DFT results

r²SCAN shifted to the HSE06 gap run on Fr2RbZrOF5 [I4mm] finished: ordinary index no at 589 nm (E ⊥ c) = 1.58, n (E ∥ c, λ = 589 nm) = 1.65